rhombohedral LaAlO₃ (No. 167), N_O-N_O associate / r2SCAN / association energy ((N_O-N_O)⁺³ from N_O⁰ + N_O⁺³, isolated defects minus complex): 3.73 eV / association energy ((N_O-N_O)⁺¹ from N_O⁰ + N_O⁺¹, isolated defects minus complex): 1.86 eV / association energy ((N_O-N_O)⁻² from N_O⁻¹ + N_O⁻¹, isolated defects minus complex): -0.19 eV
beta-Ga2O3 (C2/m), Hf on Ga's site next to a vacancy of O / HSE06 / association energy ((Hf_Ga-V_O)⁺¹ from Hf_Ga⁺¹ + V_O⁰, isolated defects minus complex): -0.56 eV
monoclinic ZrO₂, N_O-Sr_Zr associate / r2SCAN (remark: N_O–Sr_Zr(+5) may not be converged; the host may rearrange around Sr_Zr(0)) / association energy ((N_O-Sr_Zr)⁺⁵ from N_O⁺⁵ + Sr_Zr⁰, isolated defects minus complex): 1.12 eV
θ-Al₂O₃ (No. 12), V_O-V_O associate / HSE06 / association energy ((V_O-V_O)⁺² from V_O⁰ + V_O⁺², isolated defects minus complex): 0.31 eV / association energy ((V_O-V_O)⁰ from V_O⁰ + V_O⁰, isolated defects minus complex): 0.09 eV / association energy ((V_O-V_O)⁻¹ from V_O⁻¹ + V_O⁰, isolated defects minus complex): 0.23 eV